When V_O with added N near the a-Al₂O₃/a-InGaZnO₄ interface (2.0 Å into the amorphous Al2O3 from interface 2) is calculated with HISS (remark: one site in one model; the glass itself may hold the carrier; the same calculation in HSE06 missed its lab check), the (0/-1) charge transition level above the VBM of amorphous InGaZnO₄ is 3.37 eV.

We ran r²SCAN+rVV10 on one triplet O2 molecule in porous methylated silica glass (SiCOH) containing two CH3 groups per three Si (modeled by Si₂₇C₁₈O₄₅H₅₄) (at one cell's lowest site, centred 2.9 Å from the nearest atom of the undisturbed glass, closest contact O to H 2.65 Å) (remark: not checked against measurements; the glass is a bond-switching model; the search can miss sites where the gas takes an electron or reacts) and found that its insertion energy (from the gas phase, negative when bound) is -0.19 eV and its ZPE correction to the solution energy is 0.01 eV.

When S substituting for Mo at the (112)[1-10] symmetric tilt grain boundary in C11b MoSi2 (one solute atom per 0.82 nm²) is calculated with DFT (PBEsol) (remark: not checked against measurements; the solute relaxes over 1 Å off that site), the E_seg,min (from a substitutional site in bulk MoSi₂, negative if bound) is -2.02 eV.

When e + HfCl(NH₂)₃ → Cl + Hf(NH₂)₃+ + 2e (dissociative ionization, gas phase) is calculated with B2GP-PLYP-D3(BJ)//ωB97X-D3(BJ) (remark: not checked against measurements), the thermochemical threshold Eth(0 K) is 11.32 eV.

When a freestanding (100)-oriented monoclinic Hf₀.₅Zr₀.₅O₂ (P21/c) thin film with a thickness of 6 cation layers (Hf and Zr in alternate planes, with 1 HF taken up on each face per 27 Å² cell) is calculated with r²SCAN+rVV10 (remark: not checked against measurements), the ECoN in cation layer 1 from the surface (mean of both sides) is 5.7, the ECoN in cation layer 2 from the surface (mean of both sides) is 6.7 and the ECoN in cation layer 3 from the surface (mean of both sides) is 6.8.

When the gas-phase reaction SiH3Cl + HF → SiH2FCl + H2 is calculated with PBE0-D3(BJ), the ΔH(298 K) of reaction is -115.4 kJ/mol and the ΔS of reaction at T = 298 K and p = 1 bar is -13 J/(mol K).

We ran ωB97M-V//ωB97X-D3(BJ) on the gas-phase oxidative addition Rh(C2H4)(acac) + Si2H6 → Rh(C2H4)(SiH3)2(acac) (acac: acetylacetonate) (remark: this method missed its lab check on activation energies) and found that its Δ‡H at 298 K (singlet PES, referenced to separated reactants) is -95.2 kJ/mol.

We ran ωB97M-V//ωB97X-D3(BJ) on removal of one neutral C₂H₄ fragment from the free CuCl(C₂H₄)⁻ ion to leave CuCl⁻ (remark: not checked against measurements) and found that its dissociation energy D_0 is 0.78 eV.

When the gas-phase dissociative electron attachment e⁻ + SnMe2F → SnMeF⁻ + CH3 is calculated with B2GP-PLYP-D3(BJ)//ωB97X-D3(BJ) (remark: not checked against measurements), the thermochemical threshold Eth(0 K) is 0.35 eV.

We ran HSE06 on r²SCAN geometries on an O atom (bonded to 2 In and 1 Zn; to 3 In without the defect; 3.31 Å from the defect) at interstitial H (charge -1; as a hydroxyl; nearest metals Ga at 2.5 Å, Zn at 2.7 Å, In at 2.8 Å, In at 3.1 Å and In at 3.1 Å) in reduced-density amorphous InGaZnO₄ (ρ = 4.75 g cm⁻³) (remark: such values missed their lab check; a learned potential made the glass; metals trap two of the electrons, and in HSE06 such forms are almost never as stable as charge +1; includes a lasting rearrangement of the glass) and found that its ¹⁷O quadrupole coupling C_Q (eQV_zz/h) is 4.35 MHz.

When interstitial As in zinc-blende GaAs [F-43m] (charge 0, spin 1/2, about Cs symmetry, nucleus: As with 4 Ga at 2.42 to 2.46 Å, 4.03 Å from the atom with the most spin, mean of 2 alike) is calculated with PBEsol on HSE06 geometries (remark: the isotropic part lacks core polarization; in a test radical the isotropic part was over 25% off the all-electron value), the ⁷⁵As isotropic hfcc is 35.7 MHz and the ⁷⁵As anisotropic hyperfine constant b (A∥ = a + 2b) is 3.68 MHz.

We ran ωB97M-V/SMD//B3LYP-D4 with no outer waters on aqueous [Ru(C4H4O5)(H2O)4]⁺ (octahedral, doublet, ligand bound by 1 alcohol O and 1 carboxyl O, protonated at carboxyl O; ligand, in any protonation state: L-malate) and found that its net atomic charge of ruthenium from intrinsic atomic orbitals is 1.32 e, its intrinsic atomic orbital charge on the L-malate ligand is -1.06 e, its mean IAO partial charge on the H₂O ligands is 0.19 e, its max q_IAO(H) is 0.448 e and its Ru atomic spin density is 0.84.